Calculated properties

Q: What does r²SCAN+U give for BiCu3Ni4O12 (space group Im-3, No. 204)?
A: The unscreened plasma energy of the conduction electrons is 2.49 eV, the lowest bulk plasmon energy is 8.28 eV, the solar absorptance at zero transmittance is 62 %, the visible light transmission (VLT) through a 10 nm film is 54 % and the average interband dielectric loss factor ε″ over the 800–2500 nm band is 14.

Q: What does r2SCAN meta-GGA give for Hf4ZnPN2 (space group P-6m2)?
A: The unscreened plasma energy of the conduction electrons is 3.36 eV, the unscreened plasma energy (minimum over polarisation directions) is 2.74 eV, the lowest bulk plasmon energy is 17.79 eV, the solar absorptance at zero transmittance is 44 %, the visible light transmission (VLT) through a 10 nm film is 25 % and the spectral extent of optical hyperbolicity is 0.00 eV.

Task: estimate the r2SCAN meta-GGA result for Hf4IrCu (space group Cmmm, No. 65).
Answer: unscreened plasma energy of the conduction electrons 3.33 eV, unscreened plasma energy (minimum over polarisation directions) 3.23 eV, lowest bulk plasmon energy 16.20 eV, solar absorptance at zero transmittance 40 %, visible light transmission (VLT) through a 10 nm film 20 % and spectral extent of optical hyperbolicity 0.00 eV

Task: estimate the r2SCAN meta-GGA result for PtIn5 (space group P21/m, No. 11).
Answer: unscreened plasma energy of the conduction electrons 5.65 eV, unscreened plasma energy (minimum over polarisation directions) 4.93 eV, lowest bulk plasmon energy 11.85 eV, localized surface plasmon resonance quality factor −ε_1/ε_2 at 633 nm 0.90, solar absorptance at zero transmittance 22 % and visible light transmission (VLT) through a 10 nm film 16 %